Relaxed structures from a DFT study of SiH4 adsorbed on Si-terminated MnP-type RhSi(011) (axes b < a < c) precovered with 12.6 Si per nm²

They can include metastable forms and reference structures, such as a clean host or a free molecule. Learned potentials proposed many of the starting structures, and made any amorphous part.

A slab (H4Rh48Si69), relaxed in rev-vdW-DF2 with the first 48 atoms held:
121
Lattice="13.2151 0 0 -5.5688 11.9845 0 0 0 27.5" pbc="T T F"
Si 12.645 1.027 6
Si 5.431 1.414 6
Si 7.949 4.023 6
Si 0.735 4.41 6
Si 3.253 7.019 6
Si 9.255 7.406 6
Si -1.443 10.016 6
Si 4.559 10.403 6
Rh 10.353 0.718 6.726
Rh 1.421 2.201 6.726
Rh 5.657 3.714 6.726
Rh 9.94 5.197 6.726
Rh 0.961 6.71 6.726
Rh 5.244 8.194 6.726
Rh -3.735 9.707 6.726
Rh 0.548 11.19 6.726
Rh 3.475 0.243 6.992
Rh 7.711 1.756 6.992
Rh -1.221 3.239 6.992
Rh 3.015 4.752 6.992
Rh 7.298 6.235 6.992
Rh -1.681 7.748 6.992
Rh 2.602 9.231 6.992
Rh 6.838 10.744 6.992
Si 3.701 2.543 7.718
Si 9.702 2.93 7.718
Si -0.995 5.539 7.718
Si 5.006 5.926 7.718
Si 7.524 8.535 7.718
Si 0.31 8.922 7.718
Si 2.828 11.531 7.718
Si -4.386 11.918 7.718
Si 0.161 2.173 8.795
Si 6.162 2.559 8.795
Si 8.68 5.169 8.795
Si 1.466 5.556 8.795
Si 3.984 8.165 8.795
Si -3.23 8.552 8.795
Si -0.712 11.161 8.795
Si 5.289 11.548 8.795
Rh 6.848 0.35 9.521
Rh 11.084 1.863 9.521
Rh 2.152 3.346 9.521
Rh 6.388 4.859 9.521
Rh -2.544 6.343 9.521
Rh 1.692 7.856 9.521
Rh 5.975 9.339 9.521
Rh -3.004 10.852 9.521
Rh 4.213 1.4 9.785
Rh 8.453 2.929 9.815
Rh -0.474 4.404 9.803
Rh 3.762 5.916 9.814
Rh 8.056 7.4 9.79
Rh -0.949 8.911 9.787
Rh 3.343 10.39 9.767
Rh 7.59 11.931 9.763
Si 9.101 0.705 10.536
Si 1.94 1.081 10.517
Si 4.447 3.689 10.526
Si 10.451 4.091 10.489
Si -0.289 6.717 10.516
Si 5.805 7.052 10.502
Si 8.249 9.716 10.465
Si 1.072 10.065 10.476
Si 4.744 9.38 11.546
Si 5.615 0.389 11.58
Si 11.616 0.797 11.572
Si 0.941 3.386 11.598
Si 9.439 6.373 11.631
Si 2.236 6.762 11.572
Si -2.487 9.748 11.605
Si 6.935 3.808 11.664
Rh 6.765 10.613 12.234
Rh 2.484 9.085 12.349
Rh 3.318 0.098 12.382
Rh 7.623 1.556 12.4
Rh -1.37 3.056 12.375
Rh 2.914 4.548 12.421
Rh 7.153 6.115 12.445
Rh -1.78 7.543 12.407
Rh 4.482 7.058 12.546
Rh 8.731 8.556 12.528
Rh -0.229 10.053 12.456
Rh 0.68 1.124 12.636
Rh 4.981 2.581 12.614
Rh 9.201 4.064 12.556
Rh 0.272 5.564 12.591
Rh 4.098 11.541 12.635
Si 1.702 11.288 13.243
Si 2.658 2.341 13.348
Si 5.21 4.841 13.34
Si -2.058 5.329 13.336
Si 0.554 7.918 13.302
Si 6.39 8.397 13.262
Si -4.159 10.844 13.283
Si 9.971 1.823 13.368
Si -0.549 2.207 14.418
Si 1.909 5.49 14.4
Si 5.585 10.412 14.388
Si 6.467 1.438 14.542
Si 3.056 7.696 14.466
Si -1.939 11.242 14.642
Si 3.239 10.059 14.73
Si 7.357 11.884 14.833
Si -0.211 4.484 14.945
Si 9.017 4.88 14.86
Si 7.6 6.777 14.874
Si -2.003 7.739 14.873
Si 8.517 2.584 15.016
Si 5.182 6.466 15.029
Si 9.044 8.61 15
Si -0.34 9.514 15.01
Si 4.114 1.537 15.059
Si 1.369 11.164 15.784
Si -2.128 5.578 15.898
Si -3.998 10.78 15.875
H 0.761 6.684 17.212
H 2.01 8.698 17.76
Si 0.923 7.78 18.211
H -0.355 8.54 18.327
H 1.282 7.195 19.535

A slab (H4Rh48Si69), relaxed in rev-vdW-DF2 with the first 48 atoms held:
121
Lattice="13.2151 0 0 -5.5688 11.9845 0 0 0 27.5" pbc="T T F"
Si 12.645 1.027 6
Si 5.431 1.414 6
Si 7.949 4.023 6
Si 0.735 4.41 6
Si 3.253 7.019 6
Si 9.255 7.406 6
Si -1.443 10.016 6
Si 4.559 10.403 6
Rh 10.353 0.718 6.726
Rh 1.421 2.201 6.726
Rh 5.657 3.714 6.726
Rh 9.94 5.197 6.726
Rh 0.961 6.71 6.726
Rh 5.244 8.194 6.726
Rh -3.735 9.707 6.726
Rh 0.548 11.19 6.726
Rh 3.475 0.243 6.992
Rh 7.711 1.756 6.992
Rh -1.221 3.239 6.992
Rh 3.015 4.752 6.992
Rh 7.298 6.235 6.992
Rh -1.681 7.748 6.992
Rh 2.602 9.231 6.992
Rh 6.838 10.744 6.992
Si 3.701 2.543 7.718
Si 9.702 2.93 7.718
Si -0.995 5.539 7.718
Si 5.006 5.926 7.718
Si 7.524 8.535 7.718
Si 0.31 8.922 7.718
Si 2.828 11.531 7.718
Si -4.386 11.918 7.718
Si 0.161 2.173 8.795
Si 6.162 2.559 8.795
Si 8.68 5.169 8.795
Si 1.466 5.556 8.795
Si 3.984 8.165 8.795
Si -3.23 8.552 8.795
Si -0.712 11.161 8.795
Si 5.289 11.548 8.795
Rh 6.848 0.35 9.521
Rh 11.084 1.863 9.521
Rh 2.152 3.346 9.521
Rh 6.388 4.859 9.521
Rh -2.544 6.343 9.521
Rh 1.692 7.856 9.521
Rh 5.975 9.339 9.521
Rh -3.004 10.852 9.521
Rh 4.214 1.4 9.786
Rh 8.452 2.929 9.815
Rh -0.473 4.404 9.802
Rh 3.762 5.916 9.815
Rh 8.056 7.4 9.789
Rh -0.949 8.911 9.787
Rh 3.343 10.389 9.768
Rh 7.59 11.931 9.761
Si 9.101 0.705 10.538
Si 1.941 1.082 10.516
Si 4.447 3.689 10.527
Si 10.451 4.092 10.487
Si -0.29 6.717 10.518
Si 5.805 7.052 10.501
Si 8.249 9.715 10.465
Si 1.072 10.065 10.477
Si 4.743 9.382 11.547
Si 5.617 0.389 11.581
Si 11.617 0.796 11.57
Si 0.943 3.388 11.598
Si 9.44 6.373 11.631
Si 2.236 6.763 11.572
Si -2.487 9.748 11.605
Si 6.936 3.807 11.664
Rh 6.766 10.612 12.231
Rh 3.319 0.097 12.381
Rh 7.623 1.555 12.406
Rh -1.37 3.056 12.365
Rh 2.915 4.551 12.426
Rh 7.152 6.115 12.441
Rh -1.78 7.544 12.409
Rh 2.484 9.085 12.354
Rh 4.482 7.058 12.545
Rh 8.732 8.556 12.529
Rh -0.23 10.052 12.456
Rh 0.681 1.125 12.632
Rh 4.98 2.582 12.615
Rh 9.201 4.064 12.554
Rh 0.271 5.564 12.593
Rh 4.1 11.543 12.639
Si 1.701 11.286 13.245
Si 2.658 2.34 13.347
Si 5.212 4.841 13.338
Si -2.057 5.327 13.335
Si 0.552 7.918 13.302
Si 6.39 8.399 13.259
Si -4.159 10.845 13.282
Si 9.978 1.823 13.372
Si -0.553 2.21 14.412
Si 1.906 5.495 14.402
Si 5.589 10.412 14.387
Si 6.463 1.432 14.549
Si 3.06 7.696 14.468
Si -1.938 11.242 14.641
Si 3.243 10.061 14.732
Si 7.359 11.887 14.827
Si 9.019 4.883 14.859
Si 7.605 6.782 14.867
Si -2.001 7.74 14.876
Si 8.505 2.593 14.994
Si -0.209 4.485 14.951
Si 5.19 6.468 15.024
Si 9.047 8.615 15
Si -0.338 9.515 15.014
Si 4.112 1.536 15.06
Si 1.372 11.162 15.788
Si -2.128 5.576 15.899
Si -3.999 10.785 15.876
H 10.374 0.235 16.976
H 11.143 2.499 17.455
Si 10.344 1.348 17.97
H 8.933 1.777 18.194
H 10.933 0.875 19.256

A slab (H4Rh48Si69), relaxed in rev-vdW-DF2 with the first 48 atoms held:
121
Lattice="13.2151 0 0 -5.5688 11.9845 0 0 0 27.5" pbc="T T F"
Si 12.645 1.027 6
Si 5.431 1.414 6
Si 7.949 4.023 6
Si 0.735 4.41 6
Si 3.253 7.019 6
Si 9.255 7.406 6
Si -1.443 10.016 6
Si 4.559 10.403 6
Rh 10.353 0.718 6.726
Rh 1.421 2.201 6.726
Rh 5.657 3.714 6.726
Rh 9.94 5.197 6.726
Rh 0.961 6.71 6.726
Rh 5.244 8.194 6.726
Rh -3.735 9.707 6.726
Rh 0.548 11.19 6.726
Rh 3.475 0.243 6.992
Rh 7.711 1.756 6.992
Rh -1.221 3.239 6.992
Rh 3.015 4.752 6.992
Rh 7.298 6.235 6.992
Rh -1.681 7.748 6.992
Rh 2.602 9.231 6.992
Rh 6.838 10.744 6.992
Si 3.701 2.543 7.718
Si 9.702 2.93 7.718
Si -0.995 5.539 7.718
Si 5.006 5.926 7.718
Si 7.524 8.535 7.718
Si 0.31 8.922 7.718
Si 2.828 11.531 7.718
Si -4.386 11.918 7.718
Si 0.161 2.173 8.795
Si 6.162 2.559 8.795
Si 8.68 5.169 8.795
Si 1.466 5.556 8.795
Si 3.984 8.165 8.795
Si -3.23 8.552 8.795
Si -0.712 11.161 8.795
Si 5.289 11.548 8.795
Rh 6.848 0.35 9.521
Rh 11.084 1.863 9.521
Rh 2.152 3.346 9.521
Rh 6.388 4.859 9.521
Rh -2.544 6.343 9.521
Rh 1.692 7.856 9.521
Rh 5.975 9.339 9.521
Rh -3.004 10.852 9.521
Rh 4.213 1.4 9.785
Rh 8.453 2.929 9.816
Rh -0.474 4.404 9.805
Rh 3.763 5.916 9.817
Rh 8.057 7.401 9.789
Rh -0.949 8.911 9.787
Rh 3.342 10.389 9.767
Rh 7.59 11.932 9.763
Si 9.102 0.705 10.536
Si 1.941 1.082 10.517
Si 4.447 3.688 10.529
Si 10.451 4.091 10.49
Si -0.291 6.718 10.515
Si 5.806 7.052 10.497
Si 8.25 9.716 10.464
Si 1.071 10.065 10.477
Si 4.744 9.383 11.546
Si 5.616 0.39 11.58
Si 11.617 0.798 11.572
Si 0.943 3.388 11.599
Si 9.441 6.373 11.631
Si 2.236 6.763 11.571
Si -2.487 9.749 11.605
Si 6.936 3.808 11.665
Rh 6.765 10.613 12.232
Rh 3.32 0.1 12.382
Rh 7.623 1.554 12.402
Rh -1.37 3.054 12.376
Rh 2.917 4.554 12.432
Rh 7.154 6.116 12.437
Rh -1.779 7.544 12.409
Rh 2.485 9.085 12.355
Rh 4.483 7.06 12.539
Rh 8.732 8.557 12.529
Rh -0.229 10.053 12.457
Rh 0.681 1.124 12.636
Rh 4.983 2.583 12.619
Rh 9.203 4.065 12.557
Rh 0.27 5.563 12.59
Rh 4.099 11.542 12.636
Si 1.702 11.287 13.247
Si 2.657 2.343 13.349
Si 5.215 4.845 13.339
Si -2.055 5.327 13.34
Si 0.552 7.919 13.3
Si 6.391 8.4 13.26
Si -4.159 10.845 13.283
Si 9.971 1.824 13.367
Si -0.536 2.217 14.418
Si 1.901 5.511 14.396
Si 5.591 10.42 14.387
Si 6.471 1.436 14.543
Si 3.062 7.703 14.466
Si -1.933 11.222 14.632
Si 3.246 10.066 14.736
Si 7.364 11.892 14.839
Si 9.024 4.873 14.865
Si 7.616 6.777 14.862
Si -2.001 7.739 14.877
Si 4.115 1.512 15.039
Si 8.52 2.58 15.022
Si -0.201 4.493 14.958
Si 5.203 6.493 15.003
Si 9.049 8.614 14.999
Si -0.329 9.504 15.017
Si 1.372 11.165 15.788
Si -2.125 5.579 15.902
Si -3.992 10.782 15.877
H 5.961 3.802 17.002
H 3.565 4.24 17.107
Si 4.783 3.927 17.91
H 4.584 2.646 18.646
H 5.032 5.034 18.88

A slab (H4Rh48Si69), relaxed in rev-vdW-DF2 with the first 48 atoms held:
121
Lattice="13.2151 0 0 -5.5688 11.9845 0 0 0 27.5" pbc="T T F"
Si 12.645 1.027 6
Si 5.431 1.414 6
Si 7.949 4.023 6
Si 0.735 4.41 6
Si 3.253 7.019 6
Si 9.255 7.406 6
Si -1.443 10.016 6
Si 4.559 10.403 6
Rh 10.353 0.718 6.726
Rh 1.421 2.201 6.726
Rh 5.657 3.714 6.726
Rh 9.94 5.197 6.726
Rh 0.961 6.71 6.726
Rh 5.244 8.194 6.726
Rh -3.735 9.707 6.726
Rh 0.548 11.19 6.726
Rh 3.475 0.243 6.992
Rh 7.711 1.756 6.992
Rh -1.221 3.239 6.992
Rh 3.015 4.752 6.992
Rh 7.298 6.235 6.992
Rh -1.681 7.748 6.992
Rh 2.602 9.231 6.992
Rh 6.838 10.744 6.992
Si 3.701 2.543 7.718
Si 9.702 2.93 7.718
Si -0.995 5.539 7.718
Si 5.006 5.926 7.718
Si 7.524 8.535 7.718
Si 0.31 8.922 7.718
Si 2.828 11.531 7.718
Si -4.386 11.918 7.718
Si 0.161 2.173 8.795
Si 6.162 2.559 8.795
Si 8.68 5.169 8.795
Si 1.466 5.556 8.795
Si 3.984 8.165 8.795
Si -3.23 8.552 8.795
Si -0.712 11.161 8.795
Si 5.289 11.548 8.795
Rh 6.848 0.35 9.521
Rh 11.084 1.863 9.521
Rh 2.152 3.346 9.521
Rh 6.388 4.859 9.521
Rh -2.544 6.343 9.521
Rh 1.692 7.856 9.521
Rh 5.975 9.339 9.521
Rh -3.004 10.852 9.521
Rh 4.213 1.4 9.786
Rh 8.452 2.929 9.815
Rh -0.474 4.404 9.803
Rh 3.762 5.916 9.815
Rh 8.056 7.4 9.789
Rh -0.949 8.911 9.787
Rh 3.343 10.389 9.767
Rh 7.59 11.932 9.76
Si 9.101 0.706 10.534
Si 1.939 1.082 10.519
Si 4.447 3.689 10.527
Si 10.451 4.091 10.489
Si -0.29 6.717 10.517
Si 5.805 7.051 10.501
Si 8.251 9.716 10.462
Si 1.071 10.065 10.476
Si 4.742 9.378 11.545
Si 5.615 0.389 11.581
Si 11.617 0.797 11.571
Si 0.942 3.386 11.6
Si 9.44 6.373 11.631
Si 2.236 6.762 11.571
Si -2.487 9.749 11.605
Si 6.936 3.807 11.664
Rh 6.765 10.609 12.222
Rh 3.318 0.098 12.383
Rh 7.622 1.554 12.404
Rh -1.371 3.055 12.374
Rh 2.915 4.55 12.426
Rh 7.153 6.115 12.443
Rh -1.779 7.544 12.408
Rh 2.483 9.084 12.351
Rh 4.482 7.057 12.544
Rh 8.732 8.556 12.526
Rh -0.23 10.052 12.456
Rh 0.679 1.124 12.639
Rh 4.981 2.582 12.616
Rh 9.201 4.064 12.556
Rh 0.272 5.564 12.592
Rh 4.098 11.542 12.631
Si 1.701 11.285 13.245
Si 2.659 2.341 13.349
Si 5.212 4.843 13.339
Si -2.057 5.328 13.337
Si 0.552 7.918 13.302
Si 6.391 8.398 13.262
Si -4.162 10.845 13.283
Si 9.971 1.822 13.367
Si -0.548 2.213 14.42
Si 1.908 5.499 14.401
Si 5.589 10.421 14.376
Si 6.47 1.436 14.547
Si 3.062 7.7 14.466
Si -1.94 11.241 14.644
Si 3.245 10.063 14.729
Si 7.36 11.891 14.838
Si 9.018 4.878 14.86
Si 7.604 6.778 14.871
Si -2.002 7.742 14.874
Si 8.52 2.582 15.02
Si -0.207 4.49 14.952
Si 5.188 6.471 15.026
Si 9.045 8.613 14.996
Si -0.337 9.516 15.014
Si 4.116 1.535 15.057
Si 1.375 11.163 15.785
Si -2.129 5.58 15.896
Si -4 10.779 15.877
H 6.599 8.895 17.321
H 4.223 9.133 17.797
H 5.679 11.085 17.858
Si 5.588 9.624 18.144
H 5.857 9.38 19.59

A slab (H4Rh48Si69), relaxed in rev-vdW-DF2 with the first 48 atoms held:
121
Lattice="13.2151 0 0 -5.5688 11.9845 0 0 0 27.5" pbc="T T F"
Si 12.645 1.027 6
Si 5.431 1.414 6
Si 7.949 4.023 6
Si 0.735 4.41 6
Si 3.253 7.019 6
Si 9.255 7.406 6
Si -1.443 10.016 6
Si 4.559 10.403 6
Rh 10.353 0.718 6.726
Rh 1.421 2.201 6.726
Rh 5.657 3.714 6.726
Rh 9.94 5.197 6.726
Rh 0.961 6.71 6.726
Rh 5.244 8.194 6.726
Rh -3.735 9.707 6.726
Rh 0.548 11.19 6.726
Rh 3.475 0.243 6.992
Rh 7.711 1.756 6.992
Rh -1.221 3.239 6.992
Rh 3.015 4.752 6.992
Rh 7.298 6.235 6.992
Rh -1.681 7.748 6.992
Rh 2.602 9.231 6.992
Rh 6.838 10.744 6.992
Si 3.701 2.543 7.718
Si 9.702 2.93 7.718
Si -0.995 5.539 7.718
Si 5.006 5.926 7.718
Si 7.524 8.535 7.718
Si 0.31 8.922 7.718
Si 2.828 11.531 7.718
Si -4.386 11.918 7.718
Si 0.161 2.173 8.795
Si 6.162 2.559 8.795
Si 8.68 5.169 8.795
Si 1.466 5.556 8.795
Si 3.984 8.165 8.795
Si -3.23 8.552 8.795
Si -0.712 11.161 8.795
Si 5.289 11.548 8.795
Rh 6.848 0.35 9.521
Rh 11.084 1.863 9.521
Rh 2.152 3.346 9.521
Rh 6.388 4.859 9.521
Rh -2.544 6.343 9.521
Rh 1.692 7.856 9.521
Rh 5.975 9.339 9.521
Rh -3.004 10.852 9.521
Rh 4.213 1.399 9.785
Rh 8.452 2.929 9.816
Rh -0.474 4.404 9.802
Rh 3.762 5.916 9.816
Rh 8.056 7.4 9.79
Rh -0.949 8.911 9.787
Rh 3.343 10.389 9.768
Rh 7.59 11.931 9.762
Si 9.101 0.704 10.536
Si 1.94 1.082 10.518
Si 4.446 3.689 10.526
Si 10.451 4.092 10.488
Si -0.29 6.718 10.514
Si 5.806 7.052 10.502
Si 8.249 9.716 10.464
Si 1.072 10.065 10.477
Si 4.744 9.379 11.547
Si 5.617 0.389 11.58
Si 11.617 0.796 11.57
Si 0.941 3.387 11.598
Si 9.44 6.373 11.631
Si 2.237 6.763 11.571
Si -2.487 9.749 11.605
Si 6.937 3.809 11.664
Rh 6.766 10.612 12.231
Rh 3.32 0.1 12.385
Rh 7.623 1.554 12.405
Rh -1.372 3.054 12.368
Rh 2.914 4.552 12.429
Rh 7.154 6.116 12.446
Rh -1.78 7.544 12.407
Rh 2.485 9.084 12.355
Rh 4.484 7.057 12.547
Rh 8.731 8.557 12.527
Rh -0.229 10.052 12.457
Rh 0.681 1.125 12.639
Rh 4.982 2.583 12.61
Rh 9.202 4.064 12.557
Rh 0.269 5.564 12.587
Rh 4.099 11.541 12.635
Si 1.703 11.284 13.246
Si 2.657 2.345 13.346
Si 5.213 4.84 13.339
Si -2.056 5.328 13.337
Si 0.551 7.918 13.3
Si 6.391 8.398 13.261
Si -4.16 10.845 13.283
Si 9.973 1.822 13.367
Si -0.55 2.216 14.417
Si 1.898 5.505 14.397
Si 5.591 10.415 14.387
Si 6.479 1.431 14.549
Si 3.066 7.695 14.47
Si -1.937 11.225 14.639
Si 3.246 10.059 14.732
Si 7.361 11.892 14.836
Si 9.018 4.88 14.86
Si 7.601 6.777 14.874
Si -2.006 7.739 14.873
Si 4.125 1.516 15.025
Si 8.524 2.583 15.021
Si -0.21 4.491 14.95
Si 5.188 6.462 15.029
Si 9.042 8.613 14.999
Si -0.333 9.504 15.016
Si 1.374 11.159 15.786
Si -2.13 5.58 15.9
Si -3.997 10.781 15.878
H 1.32 2.259 17.023
H 3.021 3.973 17.349
Si 2.302 2.835 17.99
H 3.275 1.779 18.393
H 1.568 3.326 19.193
